## triclinic C$_{4}$HNBr$_{3}$ (space group P$\bar{1}$, triclinic)
r²SCAN+D4 results
energy of formation: 0.37 eV/atom

## PNH3Cl3 (space group P21/m), no spin
r²SCAN+D4 results
energy of formation: -0.59 eV/atom